## slab of Si(110) whose top-layer atoms are each capped with one H, etch step (*Si)(*SiH)2Si(NH2) + HCl(g) → (*Si)(*SiH)SiCl(NH2) + *SiH2 (HCl breaking the Si-Si chain bond), lateral cell size: 1.25 nm²
HSE06-D3(BJ)//r2SCAN+rVV10 results
remark: its k-points omit Γ, so the gap may be too wide
calculated pre-reaction bandgap of the thin slab with surface states: 2.50 eV
highest occupied orbital energy of the initial slab on the absolute vacuum scale: -5.48 eV
energy of the lowest unoccupied state of the initial slab, referenced to vacuum: -2.98 eV
calculated E<sub>gap</sub> (thin slab, incl. surface states, TS): 2.46 eV
calculated electronic band gap of the product-adsorbed thin slab, with surface states included: 2.37 eV

## α-cristobalite SiO<sub>2</sub>(101) slab with 4.9 single Si–OH groups per square nanometer of surface, reaction O-SnMe3* + NH3 → O-SnMe2(NH2)* + CH4 (co-reactant's ligand exchange; following O-H* + SnMe4 → O-SnMe3* + CH4; the grafted Sn is bonded to one O of the surface), computational cell spanning 1.63 nm^2
HSE06-D3(BJ)//r2SCAN+rVV10 results
calculated pre-reaction bandgap of the thin slab with surface states included: 6.49 eV
top of the slab's occupied states referenced to vacuum before the step: -7.56 eV
E<sub>LUMO</sub> of the slab vs. vacuum (before the step): -1.07 eV
calculated post-reaction bandgap of the thin slab with surface states included and any volatile product desorbed: 6.31 eV
E<sub>HOMO</sub> − E<sub>vac</sub> of the slab after the reaction step with any gaseous product removed: -7.33 eV
position of the reacted slab's lowest empty electronic state relative to E<sub>vac</sub> after release of any product gas: -1.02 eV